Compound	Case	Functional	Remark	Isotropic static electronic polarizability [Å³]
gaseous InBr3(PMe3)	name: tribromo(trimethylphosphine)indium	ωB97M-V without VV10//ωB97X-D3(BJ)	not checked against measurements	24.8
gaseous Zr(SMe)4	name: tetrakis(methanethiolato)zirconium	ωB97M-V without VV10//ωB97X-D3(BJ)	not checked against measurements	26.8